Computed values

DFT (LDA) predicts that TaNbP2 (Pmm2) (remark: doubtful: it includes the strain energy of another functional's geometry) has a formation enthalpy of -1.07 eV per atom. DFT-PBE gives SnGeO4 (Cmmm) a formation enthalpy of -1.41 eV per atom. DFT-PBE gives CuGaSi (F-43m, no. 216) a formation enthalpy of 0.11 eV per atom. DFT-PBE predicts that SbNb2VO10 (Pm, no. 6) has a formation enthalpy of -2.17 eV per atom. DFT-PBE gives AlIn5P6 (Cm) a formation enthalpy of -0.30 eV per atom. DFT (LDA) gives HfTi3Si4 (Pmma) a formation enthalpy of -0.59 eV per atom. DFT-PBE gives NiFe2Co (P-6m2, no. 187) a formation enthalpy of 0.06 eV per atom. SCAN predicts that Zr2TiMoSe8 (P2/m, no. 10) (remark: doubtful: it includes the strain energy of another functional's geometry) has a formation enthalpy of -1.10 eV per atom. DFT-PBE gives H2CdGeO4 (Pm, no. 6) (remark: doubtful: it includes the strain energy of another functional's geometry) a formation enthalpy of -1.21 eV per atom. PBE+D3(BJ) gives InTeI (P2_1/c, no. 14) a formation enthalpy of -0.53 eV per atom. r2SCAN+D4 gives ordered InSe0.75S0.25 (P3m1, no. 156) a formation enthalpy of -0.68 eV per atom. DFT-PBE predicts that GaAlS3 (Cm, no. 8) has a formation enthalpy of -0.83 eV per atom. rev-vdW-DF2 predicts that PbGeO2 (Cmc2_1, no. 36) has a formation enthalpy of -1.23 eV per atom. rev-vdW-DF2 gives CdSnCl4 (C2/m, no. 12) a formation enthalpy of -1.17 eV per atom. PET-OMAD-S (machine-learned potential) predicts that PbSn4Se5 (I4/mmm) has a formation enthalpy of -0.46 eV per atom. rev-vdW-DF2 predicts that ordered ReS0.75Se1.25 (P3m1, no. 156) has a formation enthalpy of -0.21 eV per atom. PET-OMat-S+D3(BJ) (machine-learned potential) predicts that GaSbSe3 (Pnma) has a formation enthalpy of -0.37 eV per atom. DFT (r2SCAN) predicts that AuCuIn (F-43m, no. 216) (remark: doubtful: it includes the strain energy of another functional's geometry) has a formation enthalpy of -0.04 eV per atom. PW91 predicts that Sn9Pb3O16 (C222) (remark: doubtful: it includes the strain energy of another functional's geometry) has a formation enthalpy of -1.28 eV per atom. DFT-PBEsol predicts that Pt2BeAg (Fm-3m) has a formation enthalpy of -0.09 eV per atom. RPBE gives CdHgMg2Se4 (Pmm2, no. 25) a formation enthalpy of -0.77 eV per atom. PET-OMat-S (machine-learned potential) gives Cd3S2Se (P2/m, no. 10) a formation enthalpy of -0.49 eV per atom. DFT-PBEsol predicts that Fe2PtPd (Pmmm, no. 47) has a formation enthalpy of -0.14 eV per atom. DFT-PBEsol gives Ni2B (I4/mcm) a formation enthalpy of -0.35 eV per atom. In the lab, it shows a formation enthalpy of -63.8 kJ/mol, or -0.22 eV/atom (tetragonal, 298 K). PET-OMat-S (machine-learned potential) gives GaAl2BN4 (P3m1, no. 156) a formation enthalpy of -0.92 eV per atom. revTPSS predicts that LaRu2BiO6 (R32) (remark: doubtful: it includes the strain energy of another functional's geometry) has a formation enthalpy of -1.52 eV per atom. MACE-MPA-0 (machine-learned potential) gives CrNbCN (P4/mmm) (remark: not the ground state) a formation enthalpy of -0.45 eV per atom. DFT-PBEsol gives HgAl2Te4 (I-4, no. 82) a formation enthalpy of -0.33 eV per atom. RPBE gives HfMoN2 (P-6m2, no. 187) a formation enthalpy of -0.60 eV per atom. r2SCAN+rVV10 predicts that WMoSSe3 (P3m1) (remark: doubtful: it includes the strain energy of another functional's geometry) has a formation enthalpy of -0.74 eV per atom. DFT-PBEsol gives AgSbS2 (Pmmm, no. 47) a formation enthalpy of -0.04 eV per atom. Measurements on AgSbS2 (phase not stated) find a formation enthalpy of -103 kJ/mol (298 K, EMF). DFT-PBEsol predicts that LaInGe (P-6m2, no. 187) has a formation enthalpy of -0.61 eV per atom.